Simulation summary

Calculations on Ti₃CrN₄ [Pmmm] with PBEsol yield a density of states within about 0.4 eV of the Fermi level of 0.463 states/eV per atom, a spin polarisation near the Fermi level of 6.84 % and a largest spin moment on one atom of 1.875 μB.
Calculations on Rh₃CuAl₂ [P4/mmm] with HSE06 yield a density of states within about 0.4 eV of the Fermi level of 0.336 states/eV per atom.
Calculations on Mo₂TiSe₃Te₃ [Cm] with r²SCAN+rVV10 yield a density of states within about 0.4 eV of the Fermi level of 0.332 states/eV per atom.
With HSE06, we obtain for Co substituting for Ni (13-fold site) in Ni8N [Fm-3m] (1 in 32) (remark: doubtful: the cells may be in different spin or electronic states, so their differences needn't come from the stated change) a density of states within about 0.4 eV of the Fermi level of 0.261 states/eV per atom, a spin polarisation near the Fermi level of -32.25 %, a net spin moment of the cell of 22.83 μB and a largest spin moment on one atom of 1.575 μB.
Calculations on Ge_Al in Ag₂ZnAlTe₄ [I4̄] (on 1 of 4 sublattice sites) with WC yield a density of states within about 0.4 eV of the Fermi level of 0.473 states/eV per atom.
Calculations on La₂H₅ [I4₁/amd] with r2SCAN yield a density of states within about 0.4 eV of the Fermi level of 0.174 states/eV per atom.
Calculations on a neutral Mg-on-In antisite in Mg2La3Pt2AuIn [Amm2] (36-atom cell) with r2SCAN yield a density of states within about 0.4 eV of the Fermi level of 0.670 states/eV per atom.
Calculations on LuLi₄Ag [P6/mmm] with r²SCAN+D3(BJ)+SOC yield a density of states within about 0.4 eV of the Fermi level of 0.541 states/eV per atom.
Calculations on Mo_Nb in ZrNbAlC [P6₃mc] (on 1 of 8 sublattice sites) with HSE12s yield a density of states within about 0.4 eV of the Fermi level of 0.295 states/eV per atom.
Calculations on neutral Sb_P (site 2 of 2) in In₃NPSb [Cm] (periodic cell with 36 atoms) with PBEsol yield a density of states within about 0.4 eV of the Fermi level of 0.163 states/eV per atom.
Calculations on Ru2NiAl2 [I4mm] with HSE06 yield a density of states within about 0.4 eV of the Fermi level of 0.679 states/eV per atom.
Calculations on Ca2Mg3Ag [P63/mmc] with r²SCAN+D4 yield a density of states within about 0.4 eV of the Fermi level of 0.584 states/eV per atom.
With r²SCAN+rVV10+SOC, we obtain for Sn substituting for V in Ta5VCN5 [P3m1] (1 in 4) a density of states within about 0.4 eV of the Fermi level of 0.325 states/eV per atom.
With WC, we obtain for TiCu2Al [Fm-3m] a density of states within about 0.4 eV of the Fermi level of 0.457 states/eV per atom.
Calculations on In substituting for Ge in A15 Mo3Ge [Pm-3n] (1 in 8) with HSE06 (remark: doubtful: the average over energy may be far from the value at the Fermi level itself, and can even change the other way) yield a density of states within about 0.4 eV of the Fermi level of 0.404 states/eV per atom.
Calculations on Pd_Ni in BaNi₂Cu₃ [Cmcm] (on 1 of 8 sublattice sites) with r2SCAN yield a density of states within about 0.4 eV of the Fermi level of 0.676 states/eV per atom.
With PBEsol, we obtain for Nb_Ta in TaVW₄Mo₂ [P4̄m2] (on 1 of 4 sublattice sites) a density of states within about 0.4 eV of the Fermi level of 0.460 states/eV per atom.
Calculations on Y₂Ni₄ZnAs₃ [C222] with r²SCAN+rVV10 yield a density of states within about 0.4 eV of the Fermi level of 0.537 states/eV per atom.
With PBEsol, we obtain for a neutral Ge vacancy (next to 2 Ge and 2 Si) in Sn5Ge4Si3 [Cm] (36-atom cell) a density of states within about 0.4 eV of the Fermi level of 0.191 states/eV per atom.
With rVV10, we obtain for Br_Se (4-fold site) in Te₃Se₄ [C2/m] (on 1 of 20 sublattice sites) a density of states within about 0.4 eV of the Fermi level of 0.281 states/eV per atom.
Calculations on Cu₂CdSnSe₂Te₂ [Fmm2] with rev-vdW-DF2 (remark: doubtful: the average over energy may be far from the value at the Fermi level itself, and can even change the other way) yield a density of states within about 0.4 eV of the Fermi level of 0.162 states/eV per atom.
With PBEsol, we obtain for Al substituting for Pt (next to 4 Mg and 8 Pt) in MgPt6Ga [P4/mmm] (1 in 24) a density of states within about 0.4 eV of the Fermi level of 0.612 states/eV per atom.
Calculations on ZrRhGa [Amm2] with LDA yield a density of states within about 0.4 eV of the Fermi level of 0.744 states/eV per atom.
Calculations on neutral v_In in Mg₆LaIn₂ [P4/mmm] (periodic cell with 36 atoms) with PBEsol yield a density of states within about 0.4 eV of the Fermi level of 0.473 states/eV per atom.
Calculations on neutral v_Cu (next to 3 Ca, 3 Cu and 4 Ga) in Ca₃Cu₈Ga₃ [P1̄] (periodic cell with 28 atoms) with r²SCAN+rVV10 yield a density of states within about 0.4 eV of the Fermi level of 0.413 states/eV per atom.
With vdW-DF3-opt1, we obtain for La4PSe3 [I4/mmm] a density of states within about 0.4 eV of the Fermi level of 0.484 states/eV per atom.
With r²SCAN+SOC, we obtain for Hf_V in VRu₂Zn [P4/mmm] (25% Hf doping) a density of states within about 0.4 eV of the Fermi level of 0.723 states/eV per atom.
With BEEF-vdW, we obtain for Pb_In in Zr₂InN MAX phase (on 1 of 8 sublattice sites) a density of states within about 0.4 eV of the Fermi level of 0.420 states/eV per atom.
With PBEsol, we obtain for Hf_Zr in L12 ZrRh₃ [Pm3̄m] (on 1 of 8 sublattice sites) a density of states within about 0.4 eV of the Fermi level of 0.917 states/eV per atom.
With HISS, we obtain for Sr₂ScAu₄Ga₃ [P4̄m2] a density of states within about 0.4 eV of the Fermi level of 0.436 states/eV per atom.
With LDA, we obtain for Ti₂Mo₂S₅Te₃ [P3m1] a density of states within about 0.4 eV of the Fermi level of 0.486 states/eV per atom.
With OFR2, we obtain for a neutral B interstitial in NbCrN [P4/nmm] (24-atom cell) a density of states within about 0.4 eV of the Fermi level of 0.395 states/eV per atom.